Simulation summary

Q: What does r²SCAN give for Zr2Zn3Ga3 [Fmmm, No. 69]?
A: The resistivity at 300 K of a square wire 8 nm wide in r2SCAN is 30.6 μΩ cm.